crystal; case; functional; maximum Cl–Sn–P valence angle [°]
gaseous SnCl4(PMe3)⁻; doublet, anion of: tetrachloro(trimethylphosphine)tin; ωB97X-D3(BJ); 89